DFT results

compound	symmetry	case	theory	remark	result
B2 RhAl	#221	-	DFT (LDA)	-	density of states within about 0.2 eV of the Fermi level 0.260 states/eV per atom; mean Fermi velocity 5.836 10⁵ m/s
Ru₃SiGe₄	#156	-0.75% biaxial strain in the (0001) plane	DFT (r2SCAN)	-	calculated band gap 0.00 eV
ordered In₀.₈Ga₀.₂Sb	#160	-	DFT-PBE	-	lattice constant a 4.636 Å; lattice constant c 56.78 Å; density 5.364 g/cm³; mean distance to the nearest neighbour 2.817 Å
SrCl₂	#136	on the lattice of CaCl2	DFT-PBE	without LO-TO splitting	highest zone-center phonon frequency 287 cm⁻¹